First-principles data

initially bare tetragonal SrTiO3(001), TiO2-ended, after replacing 7.4 O per nm² by S, 1.21 nm² supercell | r²SCAN+rVV10 (remark: a rebuilt layer, which a real surface needn't reach; from a provisional projection) | ICOHP_avg,before of retained Sr–O back bonds for surface Sr that ends up bonded to 1 added S -0.57 eV | mean ICOHP per intact Sr–O back bond in the modified surface, surface Sr carrying 1 added S -0.58 eV
product complex for the gas-phase ligand-exchange reaction TiF₄ + Ga(CH₃)₃ → Ti(CH₃)F₃ + Ga(CH₃)₂F, S = 0 | PW6B95-D3(BJ)//ωB97X-D3(BJ) (remark: not checked against measurements) | enthalpy relative to the separated reactants at 298 K -54.1 kJ mol⁻¹
a-Si₂N₂O terminated by NH₂ (1.7 nm⁻²), OH (3.4 nm⁻²) and NH (3.4 nm⁻²), Hf atom (bonded to 4 O, and to O of the surface) of intact adsorbed Hf(OMe)4, adsorbed at a surface density of 0.85 × 10¹⁴ per cm² | PBEsol ΔSCF on r²SCAN+rVV10 geometries (remark: not checked against measurements; one small patch, and a learned potential made the glass; the surface is metastable, as it has a lower form; less sure for a transition metal in a compound) | Hf 4f7/2 CLS vs. Hf bonded to 4 O in the free Hf(OMe)4 molecule -0.30 eV
In-Ga-Zn oxide (amorphous, 10:1:1 metal atomic ratio), O atom (bonded to 2 In and 2 Zn; 3.43 Å from the defect) at an O vacancy (charge 0; the missing O was bonded to 4 In; nearest metals In at 1.7 Å, In at 2.0 Å, In at 2.5 Å, In at 2.9 Å and Zn at 3.7 Å) | HSE06 on r²SCAN geometries (remark: such values missed their lab check; a learned potential made the glass) | C_Q (e²qQ/h) of ¹⁷O 1.70 MHz
In-Ga-Zn oxide (amorphous, 2:3:1 metal atomic ratio), O atom (bonded to 2 In and 1 Ga; 3.62 Å from the defect) at interstitial H (charge -1; as a hydroxyl; nearest metals Zn at 2.3 Å, Zn at 2.4 Å, Ga at 2.5 Å, Ga at 2.6 Å and Zn at 2.7 Å) | HSE06 on r²SCAN geometries (remark: such values missed their lab check; a learned potential made the glass; metals trap two of the electrons, and in HSE06 such forms are almost never as stable as charge +1) | C_Q (e²qQ/h) of ¹⁷O 5.65 MHz
clean rutile TiO₂ (110) surface, ordered monolayer of the sulfonic acid C10H5F17O3S (R-SO3H → RSO3* + H*, R = 1H,1H,2H,2H-perfluorodecyl, H* on a surface anion), coverage 2.61 molecules nm⁻², 1 per surface cell | BEEF-vdW on rev-vdW-DF2 geometries (remark: not checked against measurements; sensitive to the slab's thickness) | reaction energy per molecule relative to the uncoated surface and gas-phase molecules (negative = favorable) -2.43 eV
zirconium carbide (ZrC) (Fm3̄m, cubic), magnesium interstitial migration | r2SCAN | magnesium Bader net charge in the minimum-energy state 1.54 e | local magnetic moment on Mg in the most stable configuration 0 μB | relaxation volume Ω_rel of the lowest-energy state 17.7 Å³ | minimum Mg-C distance in the ground state 2.08 Å | minimum Mg-Zr distance in the ground state 2.36 Å
α-quartz GeO₂, complex formed by germanium-site aluminum and an interstitial hydrogen atom, charge 0, atom: O with 1 H at 0.99 Å, 1 Ge at 1.82 Å and 1 Al at 1.89 Å, 1.0 Å from the defect | HSE06 ΔSCF on r²SCAN geometries (remark: such values missed their lab check) | O 1s BE shift vs. pristine crystal 2.09 eV
initially bare cubic TaN(100), then modified (N replaced by O: 10.4 per nm²), recoil ejection of O from the surface, topmost O, bonded to 2 Ta atoms of the slab, initial velocity along the outward normal, 0.77 nm² supercell, T = 0 K | r²SCAN+rVV10 on r²SCAN geometries (remark: not checked against measurements) | energy cost of removing a neutral oxygen atom with all atomic positions fixed 8.80 eV
clean wz-ZnO(101̄0) surface, ordered monolayer of the thiol C11H22S (R-SH → RS* + H*, R = undec-10-enyl, H* on a surface anion) | rev-vdW-DF2 (remark: not checked against measurements; a small difference, which magnifies errors) | grafting energy per additional molecule between grafting densities of 2.98 and 3.98 nm⁻² (negative = favourable) -2.4 eV | grafting energy per additional molecule between grafting densities of 3.98 and 4.47 nm⁻² (negative = favourable) -1.9 eV
gallium aluminum nitride (GaAl₇N₈) (Cm, monoclinic), interstitial chlorine atom, chemically ordered alloy | r²SCAN with HSE06 band edges (remark: a lower state may be missing; not converged with the cell's size) | dFC (hole capture, initial charge state -1) 1.04 eV | FWHM at 300 K of the luminescence from hole capture by a centre of charge -1 0.68 eV
cubic GaP, phosphorus antisite on the gallium site, N↑ − N↓ equivalent to 1 μB at q = +1 and 0 μB at q = 0 | DD-r²SCAN (remark: from an extrapolated curve; such values missed their lab check) | Franck–Condon relaxation energy in charge state +1 after a vertical transition from charge state 0 1.40 eV
a free-standing (010) film of 8 cation layers cut from polar orthorhombic (Pca21) Hf0.5Zr0.5O2, polar axis c, Hf and Zr in alternate planes, with 2 H2O taken up on each face per 27 Å² cell | HSE06 on r²SCAN+rVV10 geometries (remark: the same calculation in r2SCAN+rVV10 missed its lab check) | surface energy σ (mean of both faces, relative to the crystal and free H2O at 0 K) -0.07 J/m² | E_ads per H₂O on the clean slab (negative if exothermic) -1.569 eV
hydroxylated m-HfO₂(001) (7.6 μ-OH per nm²), band of the Mo-O stretch of O bonded to Hf and Mo (one mode per cell) at the reacting site before the step O-H* + O-MoO2Cl* → (O)2MoO2* + HCl (earlier: MoO2Cl2 binds at O-H and loses Cl as HCl), 1.1 nm² surface cell | rev-vdW-DF2 (remark: such values missed their lab check in r2SCAN+rVV10) | wave number (harmonic) 847 cm⁻¹
a-In-Ga-O (cation ratio In:Ga = 1:2), In atom (bonded to 5 O; to 6 O without the defect; 2.72 Å from the defect) at an O vacancy holding one H (charge +1; as H on metal; the missing O was bonded to 1 In and 3 Ga; nearest metals Ga at 1.9 Å, Ga at 1.9 Å, Ga at 2.4 Å, In at 2.7 Å and Ga at 3.2 Å) | LAK on r²SCAN geometries (remark: such values missed their lab check, which had only other elements; a learned potential made the glass) | C_Q (e²qQ/h) of ¹¹⁵In 226 MHz
nickel silicide (NiSi₂) (Fm3̄m, cubic), nickel-site indium, rich limits from the elemental reference phases or the onset of spontaneous vacancy formation, neglecting secondary compound phases | r2SCAN (remark: not checked against measurements) | In impurity formation energy in the Ni-rich limit, referenced to bulk In 4.97 eV | In impurity formation energy in the Si-rich limit, referenced to bulk In 4.64 eV